At the ωB97X-D3(BJ) level, the gas-phase reaction Al(CH3CH(CH3)O)(CH3)2 + Si(NH2)(OSiH3)3 → Al(CH3CH(CH3)O)(CH3)(NH2) + Si(CH3)(OSiH3)3 (second reactant: a molecular model of an amino group on oxide; surface modeled: silicon oxynitride) shows a Al-N distance (new bond in the first product) of 1.78 Å, a Al-N Mayer bond order (new bond in the first product) of 1.18, a Hirshfeld charge on the Al in the first product of 0.60 e, a Si-C distance (new bond in the second product) of 1.84 Å, a Si-C Mayer bond order (new bond in the second product) of 1.22 and a Hirshfeld charge on the Si at the reaction site in the second product of 0.57 e.